DFT results

SnSi3Ge4 [R3m, #160] was studied in GFN1-xTB (tight binding), where its DOS within ~0.4 eV of EF equals 0.090 states/eV per atom.

Within vdW-DF-C09, a 2D sheet of BiAs2Sb3Se4Te5 (remark: doubtful: it includes the strain energy of another functional's geometry) is found to have a mixing enthalpy ΔH_mix with respect to Bi3Sb3Se4Te5 and As3Sb3Se4Te5 in the same 2D structure of 5.003 meV per atom.

Within PBE+D4, neutral O at an interstitial site (O_i) in In2Ga4P3Sb3 [Pmm2, #25] (24-atom cell) is found to have a DOS within ~0.4 eV of EF of 0.044 states/eV per atom.

Experiment gives WN (phase not stated) a work function of 5 eV (capacitor top electrode material). A (10-10)-oriented surface of WN [P6_3mc, #186] (10.0 Å film) was studied in DFT-PBEsol, where its work function φ equals 4.90 eV.